Calculated properties

Within r2SCAN+rVV10, the band of the Si-H stretch of SiH bonded to three Si (one mode per cell) at the reacting site after the step SiH3Cl(g) → SiH2Cl* + H* (at the two atoms of one dimer (bare Si and bare Si)) on clean Si(001)-2×1 (2.4 nm² cell) (remark: not checked against measurements; this method's intensities are noisy on Si and Ge, and weak ones by twofold or more; the product may have lower forms) is found to have an IR band intensity per simulation cell (electric field along the surface normal) of 6.7 km/mol. The band of the O-H stretch of hydrogen-bonded OH bonded to Si (the lower in wavenumber of 2 such; 7 modes per cell) on α-quartz SiO2(0001) with 9.7 geminal silanols per nm² (1.4 nm² cell) was studied in PBEsol (remark: not checked against measurements), where its IR band intensity per simulation cell (electric field along the surface normal) equals 30 km/mol.